First-principles data

We ran PBE on PdPtTe$_{2}$ (space group Pmmm) (+1.5% uniaxial strain along [001]) and found that its atomic volume is 28.1 Å³/atom.
When Al2AsSb (space group R3m) is calculated with PET-OMAD-S (machine-learned potential) (remark: without LO-TO splitting), the highest optical phonon frequency at Γ is 350 cm⁻¹.
When Mg$_{8}$S$_{4}$Se$_{3}$Te (space group P3m1) (+2.25% biaxial strain in the (0001) plane) is calculated with r2SCAN, the energy relative to the unstrained structure is 7.155 meV/atom and the mean in-plane stress (negative in compression) is 2.034 GPa.
When HfS$_{4}$Sn (space group Cmmm) (+1.5% biaxial strain in the (001) plane, other dimensions held) is calculated with WC, the electronic DOS in a window of about ±0.2 eV centered on the Fermi energy is 0.090 states/eV per atom.